{"formula": "La4AsP2Te", "sg": "P2/m", "xc": "r²SCAN+rVV10", "DOS at the Fermi level [per eV per atom]": 0.27}
{"formula": "trigonal Sr3MgRh2O9", "sg": "#164", "xc": "r2SCAN", "DOS at the Fermi level [per eV per atom]": 0.21}
{"formula": "Mg17Ga12", "sg": "I-43m", "xc": "r2SCAN", "DOS at the Fermi level [per eV per atom]": 0.32}
{"formula": "Cr4Mn", "sg": "C2/m", "xc": "r2SCAN", "DOS at the Fermi level [per eV per atom]": 0.76}
{"formula": "ScMgZrAg", "sg": "P4mm", "xc": "r2SCAN", "DOS at the Fermi level [per eV per atom]": 0.84}
{"formula": "D023 TiAl3", "xc": "r2SCAN", "DOS at the Fermi level [per eV per atom]": 0.32}
{"formula": "orthorhombic La2PdPt2", "sg": "#71", "xc": "r2SCAN", "DOS at the Fermi level [per eV per atom]": 0.55}
{"formula": "ZrNi15In4", "sg": "P4/mmm", "xc": "r2SCAN", "DOS at the Fermi level [per eV per atom]": 0.69}
{"formula": "orthorhombic LaAgAs2", "sg": "#42", "xc": "r2SCAN", "DOS at the Fermi level [per eV per atom]": 0.18}
{"formula": "monoclinic AgMnTe2", "sg": "#11", "xc": "r²SCAN+rVV10", "DOS at the Fermi level [per eV per atom]": 0.39}
{"formula": "tetragonal Ba2RhPtN", "sg": "#123", "xc": "r²SCAN+rVV10", "DOS at the Fermi level [per eV per atom]": 0.069}
{"formula": "tetragonal MgGaSn2", "sg": "#123", "xc": "r2SCAN", "DOS at the Fermi level [per eV per atom]": 0.39}
{"formula": "cubic LaCu12Be", "sg": "#226", "xc": "r2SCAN", "DOS at the Fermi level [per eV per atom]": 0.36}
{"formula": "La3AuSn3", "sg": "C2/m", "xc": "r2SCAN", "DOS at the Fermi level [per eV per atom]": 0.46}
{"formula": "orthorhombic Sr2Ag4Al3", "sg": "#69", "xc": "r2SCAN", "DOS at the Fermi level [per eV per atom]": 0.43}
{"formula": "MnPd6Ge", "sg": "P4/mmm", "xc": "r2SCAN", "DOS at the Fermi level [per eV per atom]": 0.66}
{"formula": "monoclinic Ni2RhSi2", "sg": "#12", "xc": "r2SCAN", "DOS at the Fermi level [per eV per atom]": 0.39}
{"formula": "orthorhombic ScNiRhPd", "sg": "#47", "xc": "r2SCAN", "DOS at the Fermi level [per eV per atom]": 0.66}
{"formula": "Au2TeSe", "sg": "Cm", "xc": "r²SCAN+rVV10", "DOS at the Fermi level [per eV per atom]": 0.16}
{"formula": "monoclinic Ca2MgCu2", "sg": "#15", "xc": "r2SCAN", "DOS at the Fermi level [per eV per atom]": 0.53}
{"formula": "hexagonal Er5Ru19P12", "sg": "#189", "xc": "r2SCAN", "DOS at the Fermi level [per eV per atom]": 0.41}
{"formula": "orthorhombic Rh5Ir6Zn", "sg": "#71", "xc": "r2SCAN", "DOS at the Fermi level [per eV per atom]": 1.06}
{"formula": "tetragonal CrCo2ZnC", "sg": "#123", "xc": "r2SCAN", "DOS at the Fermi level [per eV per atom]": 0.69}
{"formula": "orthorhombic BiZn2IrO8", "sg": "#65", "xc": "r2SCAN", "DOS at the Fermi level [per eV per atom]": 0.13}